Calculated properties

Ag self-diffusion along the Σ17 (410)[001] symmetric tilt grain boundary in fcc Ag by PBEsol (remark: the same calculation in r2SCAN missed its lab check) -> Evf of Ag 0.42 eV, Ag self-interstitial atom formation energy 0.20 eV